Simulation summary

Formula  Space group  Method  Result
AgCl$_3$Li$_2$  Fdd2  r2SCAN shifted to the HSE06 gap  photon energy at which the direct absorption coefficient reaches 1 μm⁻¹ 4.80 eV; computed absorption onset relative to the band gap 0.13 eV; photon energy at which the direct absorption coefficient reaches 10 μm⁻¹ 6.73 eV; absorption coefficient at 589 nm from direct transitions 0.00 per μm; ideal solar cell efficiency η (thickness L = 0.5 μm, direct absorption) 0.0 %
shandite-type Ni$_3$Pb$_2$Se$_2$  -  r2SCAN  CIE L* 76; CIELAB a* -2; CIELAB b* 0.00; CIE 1976 a,b chroma 2